First-principles data

orthorhombic ordered Cd0.75Zn0.25S (Pmm2) / r²SCAN / formation energy per atom -0.9 eV per atom
tetragonal V3AuCu (I4mm) / r²SCAN / formation energy per atom -0.1 eV per atom
triclinic Cd2Hg4Se3S3 (P1) / MACE-MPA-0+D3(BJ) (machine-learned potential) / formation energy per atom -0.3 eV per atom
Pb2SeTe (Pmc21) / GGA-PBEsol / formation energy per atom -0.3 eV per atom
trigonal PbB2S3F2 (P31m) / rVV10 / formation energy per atom -1.3 eV per atom
cubic W3Ir (Pm-3n) / DFT-LDA / formation energy per atom 0.0 eV per atom
orthorhombic YGaTe3 (Cmc21) / r2SCAN+D3(BJ)-ATM / formation energy per atom -1.0 eV per atom
half-Heusler MgPtSb (F-43m) / r²SCAN / formation energy per atom -0.8 eV per atom